Computed values

| formula | theory | remark | Rh-Cl distance in the transition state (breaking bond) [Å] | Al-Cl distance in the transition state (forming bond) [Å] | magnitude of the transition state's imaginary frequency (rigid slab) [cm-1] | net Bader charge on the adsorbate in the transition state [e] | zero-point correction to the forward barrier [eV] |
|---|---|---|---|---|---|---|---|
| surface reaction Al(CH$_{3}$)$_{3}$(ads) + RhCl(CO)$_{2}$(ads) → Al(CH$_{3}$)$_{3}$Cl(ads) + Rh(CO)$_{2}$(ads) on Rh(100) | rev-vdW-DF2 | DFT didn't follow the whole path | 2.59 | 3.67 | 49 | 0.30 | 0.01 |